Calculated properties

an extra Sn atom in amorphous TiB2, relaxed from the largest voids, mean over sites; r2SCAN (remark: a learned potential made the glass); electrons lost by Sn at the lowest-barrier hop's transition state (Bader analysis): 0.23 e; V_Bader(Sn) at the lowest-barrier saddle point: 18.5 Å³; Sn magmom at the transition state of the easiest hop: 0 μ_B; NN distance of Sn (saddle point, lowest-barrier hop): 2.18 angstrom
TaC [Fm-3m], interstitial Sn (Sn_i) diffusion; r2SCAN; q_Bader(Sn) at the transition state: 1.05 e; magnetic moment of Sn at the transition state: 0 μ_B; defect relaxation volume in the saddle-point configuration: 32.0 Å³; nearest tin-carbon distance at the transition state: 1.97 angstrom; nearest tin-tantalum distance at the transition state: 2.33 angstrom
tetragonal SnO, interstitial H atom next to a substitutional F impurity at the O site, in the q = 0 charge state; r2SCAN; q_Bader(Sn) averaged over 2 atoms 4.3 Å from the defect center: 1.33 e; q_Bader(Sn) averaged over 2 atoms 4.4 Å from the defect center: 1.31 e; Q_O (Bader, single atom at r = 4.9 Å from the defect centre): -1.32 e